Computed values

tetragonal Ga2MoO6 in P42/mnm, no. 136, hydrogen in an interstitial position (H_i) by DFT-r2SCAN (remark: may include the filling of a band) -> E_bind (single H interstitial) 0.90 eV
trigonal Sr4Ni3O9 in P321, no. 150 by DFT-r2SCAN -> volumetric mass density 5.57 g/cc, energy above the convex hull of competing phases 2 meV atom⁻¹, energy of cohesion 5.05 eV atom⁻¹
KCuZnTe2 in I-4m2 by DFT-r2SCAN -> formation enthalpy -0.63 eV atom⁻¹
triclinic CuZn3InS5 in P1, no. 1 by an optimally tuned hybrid (PBE-based, with a spin-orbit correction) -> offset of the lowest direct gap above the band gap, calculated with the optimally tuned hybrid 0.00 eV
hexagonal TiP in P63/mmc, no. 194, (10-10) surface plane by DFT-r2SCAN -> E_surf 1.38 J m⁻²
tetragonal CuCr2O4 in I41/amd, no. 141, (001) surface plane by r²SCAN+U -> vacuum work function 4.94 eV
rhombohedral Nd6OsO12 in R-3, no. 148 by DFT-r2SCAN -> atomic volume 15.2 Å3/atom
monoclinic Hf2PtCu in P21/m, no. 11, (100) surface plane by DFT-r2SCAN -> E_ads(O) from r2SCAN -2.91 eV, E_ads(C) from r2SCAN 1.77 eV, E_ads(C) − E_ads(O) (r2SCAN) 4.683 eV
cubic BaTaO3 in Pm-3m, no. 221, (221) surface plane by DFT-r2SCAN -> E_surf 1.32 J m⁻²
Ni7TiO16 in P-3m1 by r²SCAN+U+rVV10 -> modulus of rigidity 51 GPa, elastic modulus 126 GPa
Rh4Be3Si in I4/mmm, (100) surface by DFT-r2SCAN -> E_surf 2.45 J m⁻²
MgCd in Pmma, (100) surface by DFT-r2SCAN -> E_surf 0.58 J m⁻²
orthorhombic ordered Mg0.75Zn0.25S in Pmn21, no. 31 by DFT-HSE06 -> calculated bandgap 4.25 eV
orthorhombic Nd3NS3 in Pnma, no. 62, phosphorus dopant on a sulfur site (PS) by r²SCAN+rVV10, against HSE06's band edges (remark: 4f levels left out) -> donor level below the CBM 1.18 eV, acceptor transition level of the dopant relative to the valence-band maximum 0.76 eV
rhombohedral In2S3 in R-3c, no. 167, (01-12) surface plane by DFT-r2SCAN -> adsorption energy of the undissociated CH4 molecule with the r²SCAN meta-GGA -0.09 eV
Li2MoBr6 in R-3 by DFT-HSE06 -> calculated direct gap Eg^dir 1.25 eV